DFT results

r2SCAN+rVV10 run on Mo2SeTe3 [P3m1] finished: average volume per atom = 24.3 A^3/atom
DFT (PBEsol) run on trigonal Cd2SeSnTe2 [P-3m1] finished: average volume per atom = 26.4 A^3/atom